| formula | space group | case | theory | remark | result |
|---|---|---|---|---|---|
| ordered Ga0.125Al0.875N | No. 8 | Ru-for-Al substitution, an ordered alloy, on the 4b site with 4 N neighbours at a mean 1.89 Å, in the growth that favours it most, with chemical potentials relative to the elements of -0.79 eV for Ru and -2.23 eV for Al | r2SCAN with HSE06 band edges | an unsure finite-size correction; not checked against measurements | defect formation energy at the valence band maximum (q = +3) 1.20 eV; defect formation energy at the valence band maximum (q = -3) 18.83 eV |
| 2H-tungsten(IV) sulfide | - | Ni-for-W substitution, in the growth that favours it most, with chemical potentials relative to the elements of -0.71 eV for Ni and -2.04 eV for W | r2SCAN+rVV10 with HSE06 band edges | the defect may not keep this charge in a larger cell; an unsure finite-size correction; not checked against measurements | defect formation energy at the valence band maximum (q = -4) 9.10 eV |
| B-ditantalum pentoxide | No. 15 | As-for-O substitution, on the 8f site with 2 Ta neighbours at a mean 1.92 Å, in the growth that favours it most, with chemical potentials relative to the elements of 0 eV for As and -3.69 eV for O | r2SCAN with HSE06 band edges | not checked against measurements | defect formation energy at the valence band maximum (q = +4) -9.13 eV; defect formation energy at the valence band maximum (q = +3) -6.57 eV; defect formation energy at the valence band maximum (q = +2) -2.63 eV; defect formation energy at the valence band maximum (q = +1) 0.67 eV; defect formation energy at the valence band maximum (q = 0) 4.25 eV; defect formation energy at the valence band maximum (q = -1) 7.75 eV |
| ferroelectric LiTaO3 | R3c | C on O's site, in the growth that favours it most, with chemical potentials relative to the elements of 0 eV for C and -3.96 eV for O | r2SCAN with HSE06 band edges | not checked against measurements | defect formation energy at the valence band maximum (q = -2) 11.26 eV |
| monoclinic ZrO2 | P21/c | Si on O's site, on the 4e site with 3 Zr + 1 O neighbours at a mean 2.21 Å, in the growth that favours it most, with chemical potentials relative to the elements of -0.02 eV for Si and -4.64 eV for O | r2SCAN with HSE06 band edges | an unsure finite-size correction; not checked against measurements | defect formation energy at the valence band maximum (q = +6) -15.68 eV; defect formation energy at the valence band maximum (q = +5) -12.45 eV; defect formation energy at the valence band maximum (q = +4) -10.06 eV; defect formation energy at mid-gap -0.06 eV |
| tetraboron carbide | No. 8 | W in an interstitial position, with the pure elements as reservoirs | DFT-HSE06 | a lower state may be missing; a hybrid suits this metal reservoir poorly; not checked against measurements | defect formation energy at the valence band maximum (q = -2) 13.64 eV; defect formation energy at the valence band maximum (q = -3) 17.29 eV |
| β-moly disilicide | No. 180 | Ag in an interstitial position, in the growth that favours it most, with chemical potentials relative to the elements of 0 eV for Ag | r2SCAN with HSE06 band edges | an unsure finite-size correction; a lower state may be missing; not checked against measurements | defect formation energy at the valence band maximum (q = +1) 7.12 eV; defect formation energy at the valence band maximum (q = -1) 8.02 eV; defect formation energy at mid-gap 7.39 eV |
| tetragonal lead(II) titanate | No. 99 | W-for-Ti substitution, in the growth that favours it most, with chemical potentials relative to the elements of -1.73 eV for W and -4.66 eV for Ti | r2SCAN with HSE06 band edges | not checked against measurements | defect formation energy at the valence band maximum (q = +2) -3.31 eV; defect formation energy at mid-gap -0.25 eV |
| rutile germanium(IV) oxide | No. 136 | Hf-for-Ge substitution, in the growth that favours it most, with chemical potentials relative to the elements of -6.07 eV for Hf and 0 eV for Ge | r2SCAN with HSE06 band edges | not checked against measurements | defect formation energy at the valence band maximum (q = 0) 1.40 eV; defect formation energy at mid-gap 1.40 eV |
| cubic aluminium antimonide | - | Cr-for-Al substitution, in the growth that favours it most, with chemical potentials relative to the elements of -0.13 eV for Cr and -0.31 eV for Al | r2SCAN+rVV10 with HSE06 band edges | not checked against measurements | defect formation energy at the valence band maximum (q = +1) 1.35 eV; defect formation energy at the valence band maximum (q = 0) 1.64 eV; defect formation energy at the valence band maximum (q = -1) 2.46 eV; defect formation energy at the valence band maximum (q = -2) 3.91 eV; defect formation energy at mid-gap 1.58 eV |
| cubic strontium titanium trioxide | No. 221 | Pb-for-Sr substitution, in the growth that favours it most, with chemical potentials relative to the elements of 0 eV for Pb and -4.51 eV for Sr | r2SCAN with HSE06 band edges | not checked against measurements | defect formation energy at the valence band maximum (q = 0) 0.15 eV; defect formation energy at mid-gap 0.15 eV |
| Dy2O3 | Ia-3 | interstitial Ta, with the pure elements as reservoirs | DFT-HSE06 | a lower state may be missing; a hybrid suits this metal reservoir poorly; the guest's 4f shell is frozen; not checked against measurements | defect formation energy at the valence band maximum (q = +4) -8.27 eV; defect formation energy at the valence band maximum (q = +3) -5.25 eV; defect formation energy at the valence band maximum (q = +2) -2.11 eV; defect formation energy at the valence band maximum (q = +1) 2.10 eV; defect formation energy at the valence band maximum (q = 0) 6.69 eV; defect formation energy at the valence band maximum (q = -1) 11.78 eV |
| 4H-carborundum | - | As-for-C substitution, on the 2b site with 4 Si neighbours at a mean 1.88 Å, in the growth that favours it most, with chemical potentials relative to the elements of -0.09 eV for As and -0.43 eV for C | r2SCAN with HSE06 band edges | not converged with the cell's size; not checked against measurements | defect formation energy at the valence band maximum (q = +1) 1.25 eV; defect formation energy at mid-gap 2.82 eV |
| α-molybdenum(IV) telluride | - | Al-for-Mo substitution, in the growth that favours it most, with chemical potentials relative to the elements of -1.28 eV for Al and -0.86 eV for Mo | r2SCAN+rVV10 with HSE06 band edges | not checked against measurements | defect formation energy at the valence band maximum (q = 0) 2.62 eV; defect formation energy at the valence band maximum (q = -1) 3.12 eV; defect formation energy at the valence band maximum (q = -2) 4.08 eV; defect formation energy at the valence band maximum (q = -3) 5.42 eV; defect formation energy at mid-gap 2.52 eV |
| alpha-germanium(II) telluride | - | Ba-for-Ge substitution, in the growth that favours it most, with chemical potentials relative to the elements of -4.39 eV for Ba and 0 eV for Ge | r2SCAN+rVV10 with HSE06 band edges | the defect may not keep this charge in a larger cell; not checked against measurements | defect formation energy at the valence band maximum (q = -2) 3.48 eV; defect formation energy at the valence band maximum (q = -3) 4.36 eV; defect formation energy at the valence band maximum (q = -4) 5.24 eV |
| α-beryllium monoxide | - | Ge-for-Be substitution, with the pure elements as reservoirs | DFT-HSE06 | not converged with the cell's size; not checked against measurements | defect formation energy at the valence band maximum (q = -4) 40.16 eV |
| cadmoselite (cadmium(II) selenide) | - | Cu-for-Cd substitution, in the growth that favours it most, with chemical potentials relative to the elements of -0.31 eV for Cu and -1.39 eV for Cd | r2SCAN+rVV10 with HSE06 band edges | not checked against measurements | defect formation energy at the valence band maximum (q = -1) 1.53 eV |
| cubic BAs | F-43m | Co on B's site, in the growth that favours it most, with chemical potentials relative to the elements of -1.16 eV for Co and -0.24 eV for B | r2SCAN with HSE06 band edges | the defect may not keep this charge in a larger cell; not checked against measurements | defect formation energy at the valence band maximum (q = +2) 3.18 eV |
| carbon | No. 227 | Pd substitutional, in the growth that favours it most, with chemical potentials relative to the elements of 0 eV for Pd and 0.12 eV for C | r2SCAN with HSE06 band edges | not converged with the cell's size; an unsure finite-size correction; not checked against measurements | defect formation energy at the valence band maximum (q = +2) 8.61 eV |
| cubic yttrium sesquioxide | - | Ru in an interstitial position, in the growth that favours it most, with chemical potentials relative to the elements of 0 eV for Ru | r2SCAN with HSE06 band edges | a lower state may be missing; an unsure finite-size correction; not checked against measurements | defect formation energy at the valence band maximum (q = +5) -4.76 eV; defect formation energy at the valence band maximum (q = +4) -4.54 eV; defect formation energy at the valence band maximum (q = +3) -3.92 eV |
| ordered Hf0.5Zr0.5O2 | No. 2 | C-for-O substitution, an ordered alloy, on the 2i site with 1 Hf + 2 Zr + 1 O neighbours at a mean 2.20 Å, in the growth that favours it most, with chemical potentials relative to the elements of 0 eV for C and -4.62 eV for O | r2SCAN with HSE06 band edges | an unsure finite-size correction; not checked against measurements | defect formation energy at the valence band maximum (q = +6) -10.63 eV; defect formation energy at the valence band maximum (q = +5) -7.99 eV; defect formation energy at the valence band maximum (q = +4) -6.52 eV |
| ordered Ge0.25Si0.75 | No. 115 | As in an interstitial position, an ordered alloy, in the growth that favours it most, with chemical potentials relative to the elements of -0.24 eV for As | r2SCAN with HSE06 band edges | a lower state may be missing; the defect may not keep this charge in a larger cell; not checked against measurements | defect formation energy at the valence band maximum (q = -2) 6.45 eV |
| alpha-trisilicon tetranitride | - | Ce-for-Si substitution, on the 6c site with 4 N neighbours at a mean 1.74 Å, in the growth that favours it most, with chemical potentials relative to the elements of -3.1 eV for Ce and -1.6 eV for Si | r2SCAN with HSE06 band edges | not converged with the cell's size; not checked against measurements | defect formation energy at the valence band maximum (q = +1) 3.71 eV; defect formation energy at the valence band maximum (q = 0) 4.23 eV; defect formation energy at the valence band maximum (q = -1) 7.28 eV; defect formation energy at the valence band maximum (q = -2) 12.69 eV; defect formation energy at mid-gap 4.21 eV |
| hawleyite (cadmium monosulfide) | - | Cu in an interstitial position, in the growth that favours it most, with chemical potentials relative to the elements of 0 eV for Cu | r2SCAN with HSE06 band edges | a lower state may be missing; the defect may not keep this charge in a larger cell; not checked against measurements | defect formation energy at the valence band maximum (q = +2) -0.13 eV |
| trigonal tellurium | No. 152 | Sb substitutional, in the growth that favours it most, with chemical potentials relative to the elements of -0.33 eV for Sb and 0 eV for Te | r2SCAN+rVV10 with HSE06 band edges + a hydrogenic model with r2SCAN's band mass | an unsure finite-size correction; not checked against measurements | defect formation energy at the valence band maximum (q = 0) 0.78 eV |
| c-boron monophosphide | - | Ta in an interstitial position, in the growth that favours it most, with chemical potentials relative to the elements of -1.48 eV for Ta | r2SCAN with HSE06 band edges | a lower state may be missing; the defect may not keep this charge in a larger cell; an unsure finite-size correction; not checked against measurements | defect formation energy at the valence band maximum (q = +3) 7.63 eV |
| monoclinic hafnium(IV) oxide | No. 14 | Cr-for-Hf substitution, in the growth that favours it most, with chemical potentials relative to the elements of -4.49 eV for Cr and -9.21 eV for Hf | r2SCAN with HSE06 band edges | not checked against measurements | defect formation energy at the valence band maximum (q = +2) -0.36 eV; defect formation energy at the valence band maximum (q = +1) 0.41 eV; defect formation energy at the valence band maximum (q = 0) 1.54 eV; defect formation energy at the valence band maximum (q = -1) 3.33 eV; defect formation energy at the valence band maximum (q = -2) 8.01 eV; defect formation energy at mid-gap 0.49 eV |
| zinc-blende GaP | F-43m | Ni on Ga's site, in the growth that favours it most, with chemical potentials relative to the elements of -0.66 eV for Ni and -0.74 eV for Ga | r2SCAN with HSE06 band edges | not checked against measurements | defect formation energy at the valence band maximum (q = 0) 1.63 eV; defect formation energy at the valence band maximum (q = -1) 2.29 eV; defect formation energy at the valence band maximum (q = -2) 3.91 eV; defect formation energy at the valence band maximum (q = -3) 6.14 eV; defect formation energy at mid-gap 1.16 eV |
| tellurantimony (diantimony tritelluride) | - | H in an interstitial position, in the growth that favours it most, with chemical potentials relative to the elements of -0.71 eV for H | r2SCAN+rVV10 with HSE06 band edges | an unsure finite-size correction; a lower state may be missing; not checked against measurements | defect formation energy at the valence band maximum (q = +1) 1.49 eV; defect formation energy at the valence band maximum (q = -1) 1.76 eV; defect formation energy at mid-gap 1.54 eV |
| hexagonal lanthanum sesquioxide | No. 164 | B-for-O substitution, on the 1a site with 6 La + 6 O neighbours at a mean 2.94 Å, in the growth that favours it most, with chemical potentials relative to the elements of -0.77 eV for B and -6.12 eV for O | r2SCAN with HSE06 band edges | an unsure finite-size correction; not checked against measurements | defect formation energy at the valence band maximum (q = +5) -14.18 eV; defect formation energy at mid-gap -0.97 eV |
| zincite (zinc monoxide) | - | F-for-O substitution, in the growth that favours it most, with chemical potentials relative to the elements of -3.9 eV for F and -3.28 eV for O | r2SCAN with HSE06 band edges + a hydrogenic model with r2SCAN's band mass | not checked against measurements | defect formation energy at the valence band maximum (q = 0) 0.41 eV |
| α-germanium | - | Co substitutional, in the growth that favours it most, with chemical potentials relative to the elements of -0.25 eV for Co and 0 eV for Ge | r2SCAN with HSE06 band edges | an unsure finite-size correction; not checked against measurements | defect formation energy at the valence band maximum (q = +1) 2.22 eV; defect formation energy at the valence band maximum (q = 0) 1.79 eV; defect formation energy at the valence band maximum (q = -1) 2.00 eV; defect formation energy at the valence band maximum (q = -2) 2.83 eV; defect formation energy at mid-gap 1.63 eV |